First-principles data

## Cu2MnS3 (space group Cmc2_1)
r2SCAN + spin-orbit coupling results
magnetic anisotropy constant: 0.12 MJ/m³
magnetic anisotropy energy: 0.080 meV per magnetic atom
magnetic anisotropy field: 0.91 T

## Mn4ZnGeN2 (space group P-6m2)
r2SCAN + spin-orbit coupling results
magnetic anisotropy constant: 0.36 MJ/m³
magnetic anisotropy energy: 0.055 meV per magnetic atom

## Co2TiIn (space group P4/mmm)
r2SCAN + spin-orbit coupling results
magnetic anisotropy constant: -0.88 MJ/m³
magnetic anisotropy energy: -0.16 meV per magnetic atom

## YTiAs (space group I4/mmm)
r2SCAN + spin-orbit coupling results
magnetic anisotropy constant: 0.019 MJ/m³
magnetic anisotropy energy: 0.0072 meV per magnetic atom

## SrReF6 (space group Fm-3m)
r2SCAN + spin-orbit coupling results
magnetic anisotropy constant: -0.12 MJ/m³
magnetic anisotropy energy: -0.12 meV per magnetic atom

## Mn4GaSnC2 (space group P-6m2)
r2SCAN + spin-orbit coupling results
magnetic anisotropy constant: 0.15 MJ/m³
magnetic anisotropy energy: 0.023 meV per magnetic atom

## V3MnFe (space group C2/m)
r2SCAN + spin-orbit coupling results
magnetic anisotropy constant: 0.030 MJ/m³
magnetic anisotropy energy: 0.0023 meV per magnetic atom

## CoAgZn2 (space group P4/mmm)
r2SCAN + spin-orbit coupling results
magnetic anisotropy constant: 0.22 MJ/m³
magnetic anisotropy energy: 0.076 meV per magnetic atom

## FePdAs (space group P2_1/m)
r2SCAN + spin-orbit coupling results
magnetic anisotropy constant: 0.70 MJ/m³
magnetic anisotropy energy: 0.19 meV per magnetic atom

## AgCrHfSe4 (space group Imma)
r2SCAN + spin-orbit coupling results
magnetic anisotropy constant: 0.0036 MJ/m³
magnetic anisotropy energy: 0.0037 meV per magnetic atom

## GdY2N3 (space group P-3m1)
r2SCAN + spin-orbit coupling results
magnetic anisotropy constant: -0.66 MJ/m³
magnetic anisotropy energy: -0.37 meV per magnetic atom

## Tl2MgMnO6 (space group R3)
r2SCAN + spin-orbit coupling results
magnetic anisotropy constant: 0.050 MJ/m³
magnetic anisotropy energy: 0.035 meV per magnetic atom

## Ti9Zn2Ga (space group P4/mmm)
r2SCAN + spin-orbit coupling results
magnetic anisotropy constant: -0.0014 MJ/m³
magnetic anisotropy energy: -0.0003 meV per magnetic atom

## Y4Co2Zn3 (space group P2/m)
r2SCAN + spin-orbit coupling results
magnetic anisotropy constant: 0.093 MJ/m³
magnetic anisotropy energy: 0.054 meV per magnetic atom

## Na2LiRhO4 (space group P2/m)
r2SCAN + spin-orbit coupling results
magnetic anisotropy constant: 0.15 MJ/m³
magnetic anisotropy energy: 0.077 meV per magnetic atom

## Mn2Pd6Cu (space group Fmmm)
r2SCAN + spin-orbit coupling results
magnetic anisotropy constant: 0.15 MJ/m³
magnetic anisotropy energy: 0.061 meV per magnetic atom

## KGdW2O8 (space group C2/c)
r2SCAN + spin-orbit coupling results
magnetic anisotropy constant: 0.017 MJ/m³
magnetic anisotropy energy: 0.017 meV per magnetic atom

## CeCrSbO6 (space group P-31c)
r2SCAN + spin-orbit coupling results
magnetic anisotropy constant: 0.014 MJ/m³
magnetic anisotropy energy: 0.0096 meV per magnetic atom

## LaCoSi (space group P4/nmm)
r2SCAN + spin-orbit coupling results
magnetic anisotropy constant: 0.14 MJ/m³
magnetic anisotropy energy: 0.053 meV per magnetic atom

## ScZrFe2 (space group P4/mmm)
r2SCAN + spin-orbit coupling results
magnetic anisotropy constant: 0.14 MJ/m³
magnetic anisotropy energy: 0.031 meV per magnetic atom
magnetic anisotropy field: 0.80 T
magnetic hardness parameter: 0.95
bound on the energy product: 40 kJ/m³

## Co3RhAl4 (space group P4/mmm)
r2SCAN + spin-orbit coupling results
magnetic anisotropy constant: -0.067 MJ/m³
magnetic anisotropy energy: -0.013 meV per magnetic atom

## Fe2Pd6B (space group Fm-3m)
r2SCAN + spin-orbit coupling results
magnetic anisotropy constant: 0.81 MJ/m³
magnetic anisotropy energy: 0.32 meV per magnetic atom

## Ac2MgFeO6 (space group C2/m)
r2SCAN + spin-orbit coupling results
magnetic anisotropy constant: 1.33 MJ/m³
magnetic anisotropy energy: 1.0 meV per magnetic atom
magnetic anisotropy field: 8.9 T
magnetic hardness parameter: 3.46
bound on the energy product: 28 kJ/m³

## V4MnRu (space group P4/mmm)
r2SCAN + spin-orbit coupling results
magnetic anisotropy constant: -0.089 MJ/m³
magnetic anisotropy energy: -0.014 meV per magnetic atom